Simulation summary

* Zr/RuAl(110) (single adatom, bare surface): transition-state theory on r2SCAN+rVV10 with rev-vdW-DF2's prefactor (remark: this method missed its lab check on barriers; the program warned about an electronic state; the slab's magnetism may be an artefact) jump rate per path in the next-easiest direction after the easiest at 25 °C 5.7e-08 s⁻¹, jump rate per path in the next-easiest direction after the easiest at 100 °C 0.00055 s⁻¹, jump rate per path in the next-easiest direction after the easiest at 250 °C 19 s⁻¹, jump rate per path in the next-easiest direction after the easiest at 400 °C 6100 s⁻¹
* tin adatom on tungsten (100): transition-state theory on PBEsol with r2SCAN+rVV10's prefactor (remark: the same calculation in r2SCAN+rVV10 missed its lab check on barriers) jump rate per path in the next-easiest direction after the easiest at 25 °C 1.1e-13 s⁻¹, jump rate per path in the next-easiest direction after the easiest at 100 °C 1.5e-08 s⁻¹, jump rate per path in the next-easiest direction after the easiest at 250 °C 0.011 s⁻¹, jump rate per path in the next-easiest direction after the easiest at 400 °C 19 s⁻¹